Simulation summary

Compound & Case & Functional & Contribution of {100} to the surface area of the equilibrium crystal shape (ECS) [%] \\
\hline
CsCl-type ZrZn & face: (1 0 0) & r²SCAN+rVV10 & 4 \\